| crystal | symmetry | case | method | remark | result |
|---|---|---|---|---|---|
| Ni2LaPC | Cmcm | - | rSCAN | - | density of states within about 0.2 eV of the Fermi energy 0.784 states/eV per atom |
| Pt2NbS3Se3 | Cm | - | r2SCAN+D3(BJ) | - | density of states within about 0.2 eV of the Fermi energy 0.329 states/eV per atom |
| Ag2Sb | Fm-3m | on the lattice of Rh2Sb | r²SCAN | - | density of states within about 0.2 eV of the Fermi energy 0.287 states/eV per atom; ⟨vF⟩ 11.76 10⁵ m/s |
| Zr3MgN | Pmmm | uniaxial strain ε = -3.6% along [100] | r2SCAN+rVV10 | - | density of states within about 0.2 eV of the Fermi energy 0.617 states/eV per atom |
| TiHf2Se4Te2 | P3m1 | [11-20], [0001] shear strain component = +2.25% | SG4 | - | density of states within about 0.2 eV of the Fermi energy 0.263 states/eV per atom |
| BaPt3Si2 | P6/mmm | on the lattice of BaPt3Ge2 | OFR2 | doubtful | density of states within about 0.2 eV of the Fermi energy 0.596 states/eV per atom |
| Ge2N2S | I4/mmm | - | SG4 | - | density of states within about 0.2 eV of the Fermi energy 0.401 states/eV per atom |
| Ni3S | Cmcm | ε_biax = +4.5% in the (001) plane | HSE | - | density of states within about 0.2 eV of the Fermi energy 0.334 states/eV per atom; E_strain 26.54 meV per atom; average in-plane stress (tensile positive) 8.083 GPa |
| NbSi4C5 | P3m1 | - | r2SCAN+SOC | - | density of states within about 0.2 eV of the Fermi energy 0.312 states/eV per atom |
| Ir4YSr | F-43m | - | HSE | - | density of states within about 0.2 eV of the Fermi energy 0.694 states/eV per atom; Voigt–Reuss–Hill shear modulus 65.94 GPa; VRH Young's modulus 177.3 GPa; second-order elastic constant C11 253.3 GPa; second-order elastic constant C12 158.0 GPa; second-order elastic constant C44 82.02 GPa |
| MoSiSb | P4/nmm | - | LDA | - | density of states within about 0.2 eV of the Fermi energy 0.714 states/eV per atom |
| AlRu5 | P-62m | in the Cu5Al lattice | HSE | - | density of states within about 0.2 eV of the Fermi energy 0.838 states/eV per atom |
| Al4CuMo | R-3m | - | rMS-RPBEl | - | density of states within about 0.2 eV of the Fermi energy 0.468 states/eV per atom |
| W2TaB6 | R-3m | uniaxial strain ε = -1.5% along [11-20] | mBEEF | - | density of states within about 0.2 eV of the Fermi energy 0.300 states/eV per atom; E_strain 3.408 meV per atom; σ_uniaxial (tensile > 0) -8.332 GPa |
| AlMnCr | I4mm | - | r²SCAN | - | density of states within about 0.2 eV of the Fermi energy 0.505 states/eV per atom; ⟨vF⟩ 3.332 10⁵ m/s |
| CuAgCaSi2 | I-4m2 | at p = 6 GPa | r2SCAN+SOC | - | density of states within about 0.2 eV of the Fermi energy 0.255 states/eV per atom |